Computed values

compound  symmetry  case  theory  remark  defect formation energy [eV]
rhombohedral Pt4CuAl7 intermetallic  R3m, no. 160  neutral O interstitial (O(i)), 48-atom supercell, referenced to the pure elements  BEEF-vdW  doubtful: it includes the strain energy of another functional's geometry  -1.41
Ti4Pt3  R-3  neutral H interstitial, 28-atom cell, Ti-rich  PBEsol  -  -0.08
rhombohedral hafnium zirconium carbide Hf2Zr5C7  R-3m, no. 166  neutral Zr vacancy (VZr) (site 3 of 3), 42-atom supercell, referenced to the pure elements  rev-vdW-DF2  doubtful: it includes the strain energy of another functional's geometry  9.58
monoclinic KH3Cu2P2O8F2  C2/m, no. 12  neutral H vacancy (VH) (1-fold site), 36-atom supercell, referenced to the pure elements  SevenNet-l3i5 (machine-learned potential)  -  1.52
trigonal Sn4Ge2STe5  P3m1, no. 156  neutral Ge-on-Te antisite (GeTe) (site 1 of 5), 36-atom supercell, referenced to the pure elements  r2SCAN  doubtful: the cells may differ in a second way, such as a distortion that only some of them made, so their differences needn't come from the stated change  1.14
monoclinic zirconium titanium molybdenum nitride ZrTi2MoN2  P2/m, no. 10  neutral H interstitial (H(i)), 24-atom supercell, referenced to the pure elements  MACE-MPA-0 (machine-learned potential)  -  -0.38
rhombohedral InAlAsSb  R3m, no. 160  neutral Sb-on-Al antisite (SbAl), 28-atom supercell, referenced to the pure elements  PBEsol  -  1.92
TiRhAs  P31m  neutral Rh vacancy, 27-atom cell, from the pure elements  HSE06  doubtful: it includes the strain energy of another functional's geometry  2.01
monoclinic calcium lanthanum nitride CaLaN4  C2, no. 5  neutral La-on-Ca antisite (LaCa), 24-atom supercell, referenced to the pure elements  HSE06  doubtful: it includes the strain energy of another functional's geometry  -1.42
tetragonal Ti4NbAl11 intermetallic  P4mm, no. 99  neutral Ti vacancy (VTi) (site 4 of 4), 64-atom supercell, referenced to the pure elements  optB88-vdW  doubtful: it includes the strain energy of another functional's geometry  1.68
monoclinic Pd3NiSn6 intermetallic  P21/c, no. 14  neutral native Sn interstitial (Sn(i)), 40-atom supercell, referenced to the pure elements  PBEsol  -  0.64
monoclinic TiWAl6 intermetallic  C2/m, no. 12  neutral Al vacancy (VAl) (next to 8 Al, 3 Ti and 1 W), 24-atom supercell, referenced to the pure elements  rev-vdW-DF2  doubtful: it includes the strain energy of another functional's geometry  2.04